Calculated properties

Q: What does HSE06 hybrid DFT give for a Ni-for-Zn substitution (site 1 of 3) in ordered Mg1.5Zn1.5La [R3m] (substitution level 1/12) (remark: doubtful)?
A: The energy of substitution is 0.43 eV.

Task: estimate the HSEsol result for Re substituting for Ge in thortveitite-type In2Ge2O7 [C2/m] (1 in 8) (remark: doubtful: the moment doesn't fit the electron count, so bands are partly filled on this k-mesh).
Answer: calculated largest spacing between adjacent energy levels near the Fermi level 2.904 eV, calculated HOMO-LUMO gap 0.000 eV, total magnetization of the cell 1.5 Bohr magnetons and max. atomic spin moment ms 0.766 Bohr magnetons
In the lab, undoped In2Ge2O7 (C2/m) shows a band gap of 4.43 eV.

Task: estimate the HSE06 hybrid DFT result for a neutral Sc monovacancy in ScHf2ZrN4 [P2/m] (relative to the pure elements, supercell of 32 atoms) (remark: doubtful: it includes the strain energy of another functional's geometry).
Answer: formation energy E_f 3.20 eV

Task: estimate the DFT (PBEsol) result for a thin (110)-oriented layer of TiCo2Si (~8 Å thick, outermost Co replaced by Ni).
Answer: density of electronic states g(E) within roughly 0.2 eV on either side of the Fermi level 0.759 states/eV per atom and spin polarization P close to the Fermi level 13.18 %

Q: What does ωB97X give for a neutral O monovacancy (site 2 of 4) in SnZrGe2O7 [C2] (33 atoms per supercell)?
A: The calculated largest spacing between adjacent energy levels near the Fermi level is 7.979 eV and the calculated HOMO-LUMO gap is 7.979 eV.

Task: estimate the r2SCAN meta-GGA result for IrRh4In5 [P4/mmm].
Answer: V/N 16.5 Å³ per atom

Task: estimate the r2SCAN meta-GGA result for Hf2PdNi3Al2 [P3m1].
Answer: formation enthalpy -0.69 eV atom⁻¹

Task: estimate the PET-MAD-S 1.6 (machine-learned potential) result for Cu4Sn3SiP8 [C2].
Answer: formation enthalpy -0.05 eV atom⁻¹